Simulation summary

formula	space group	method	ΔH_f [eV atom⁻¹]
Ga6IrTeSe	P-62m	PBEsol	-0.19